First-principles data

compound & space group & system & theory & remark & result \\
\hline
La4GeAsSe2 & P2/m & - & r2SCAN meta-GGA & - & volume 29.6 Å³/atom \\
ordered Cs₀.₇₅Na₀.₂₅Te & Immm & uniaxially strained by +1.6% along [001], zero transverse strain & DFT (PBEsol) & - & energy relative to the unstrained structure 0.852 meV per atom; longitudinal stress in uniaxial tension (+) or compression (−) 0.459 GPa \\
MgAgZn₂S₄ & Ama2 & - & rev-vdW-DF2 & - & DOS within ~0.4 eV of E_F 0.395 states/eV per atom \\
Cs₄Ag₂PBi & Amm2 & - & MS0 & - & formation energy -0.37 eV/atom \\
SrZrWO₆ & P312 & - & PET-OMat-S (machine-learned potential) & without LO-TO splitting & highest phonon wavenumber at q = 0 (without LO–TO splitting) 757 cm-1 \\
Rb₄AuI₂Cl & P1̄ & - & PET-OMat-S (machine-learned potential) & - & formation energy -1.38 eV/atom \\
MoCu & R3̄m & - & r2SCAN meta-GGA & - & ρ 9.552 g/cm3; mean distance to the closest neighbouring atom 2.653 angstrom; a 2.653 angstrom; lattice constant c 13.65 angstrom; minimum distance from Mo to any other atom 2.653 angstrom \\
C7H11NO4 & P21 & at 1 GPa & DFT-LDA & - & m_h* (harmonic average over directions) 3.191 m_0 \\
Nb₃Au₂ & I4/mmm & biaxially strained by +1% in the (001) plane & DFT (PBEsol) & - & DOS within ~0.2 eV of E_F 0.668 states/eV per atom; energy relative to the unstrained structure 3.055 meV per atom; mean in-plane stress (negative in compression) 2.917 GPa \\
C₂HCl₅ & Pnma & at 1 GPa & rVV10 & - & m_h* (harmonic average over directions) 2.639 m_0 \\
La₆AgAuO₁₂ & C2/m & - & HSE06 hybrid DFT & - & computed lowest direct band-gap energy E_dir 2.652 eV \\
YInCO & P6₃mc & - & OFR2 & - & m_h* (harmonic average over directions) 0.524 m_0; median ħω of optical transitions 4.602 eV \\
P₄S₉ & P2₁/c & -2% uniaxial deformation along [100] & DD-r2SCANH & - & computed band gap E_g 4.11 eV \\
MgLa₂Co₂ & Cmmm & - & BEEF-vdW & - & computed band gap E_g 0.00 eV \\
MgLa₃Ce₃Sn & P4̄m2 & biaxially strained by +2% in the (110) plane & DFT (PBEsol) & - & DOS within ~0.2 eV of E_F 2.949 states/eV per atom; spin polarisation in the vicinity of the Fermi level 42.18 %; maximum local spin moment 0.851 μ_B; energy relative to the unstrained structure 5.864 meV per atom; mean in-plane stress (negative in compression) 1.667 GPa \\
WCu₇ & Fm3̄m & - & PET-OMat-S (machine-learned potential) & - & isotropic aggregate V_P 4.508 km/s; transverse elastic wave velocity in the polycrystal 1.990 km/s; θ_D^el 287.1 K \\
TiMnCoGa & F-43m & - & AM05 & - & DOS within ~0.2 eV of E_F 1.065 states/eV per atom; mean Fermi velocity ⟨v_F⟩ 1.326 10⁵ m/s; spin polarisation in the vicinity of the Fermi level -88.93 %; maximum local spin moment 0.856 μ_B \\
InGa2AlAs4 & I-4 & - & TASK & - & m_h* (harmonic average over directions) 0.192 m_0 \\
Ru₃Ni & P4/mmm & - & DFT (PBEsol) & - & volume 12.7 Å³/atom \\
BaCaBiBr & R-3m & -4.5% uniaxial strain along [1-100], other dimensions held & HSE06 hybrid DFT & - & computed lowest direct band-gap energy E_dir 2.503 eV \\
ScHf₂VC₄ & P2/m & biaxially strained by -4.5% in the (010) plane & r2SCAN meta-GGA & - & volume 10.8 Å³/atom \\
ZrIrCuAl & P4̄3m & - & r2SCAN meta-GGA & doubtful: two programs disagree under PBEsol & index of refraction at 589 nm 3.171 \\
KCu4S3 & P4/mmm & +2% biaxial strain in the (001) plane & HSE06 hybrid DFT & - & volume 18.0 Å³/atom \\
Zn₂AsN₃ & Cmc2₁ & - & DFT (PBEsol) & - & m_h* (harmonic average over directions) 0.917 m_0 \\
PbCdTe₂ & R3m & - & rVV10 & doubtful: it includes the strain energy of another functional's geometry & formation energy -0.23 eV/atom \\
ordered CuSbSe₀.₇₅S₀.₂₅Te & Pm & - & r2SCAN+D3(BJ) & - & a 7.138 angstrom; cell length b 4.135 angstrom; lattice constant c 13.80 angstrom; ρ 6.297 g/cm3; mean distance to the closest neighbouring atom 2.651 angstrom; angle between the a and c axes of the conventional cell 100.2 deg \\
CrCo2Ge & P4/mmm & - & DFT (PBEsol) & - & DOS within ~0.2 eV of E_F 0.507 states/eV per atom; mean Fermi velocity ⟨v_F⟩ 2.407 10⁵ m/s; spin polarisation in the vicinity of the Fermi level 92.83 %; maximum local spin moment 1.959 μ_B \\
Ga₅N₃PAs & Imm2 & - & PET-MAD-S 1.6 (machine-learned potential) & - & volume 14.8 Å³/atom \\
Pb4HgTe5 & I4/mmm & +2% biaxial strain in the (001) plane & DFT (PBEsol) & - & energy relative to the unstrained structure 8.326 meV per atom; mean in-plane stress (negative in compression) 2.019 GPa \\
Ag₂ScGaS₄ & I4̄2m & - & CAM-B3LYP & - & computed band gap E_g 5.29 eV \\
Zr₆RuRh & I4/mmm & biaxially strained by -1.2% in the (001) plane & HSE06 hybrid DFT & - & volume 19.8 Å³/atom \\
KHBr2 & I4/mcm & +3% shear strain between [001] and [100] & rSCAN & - & m_h* (harmonic average over directions) 1.052 m_0; energy relative to the unstrained structure 0.441 meV per atom; shearing stress 0.170 GPa \\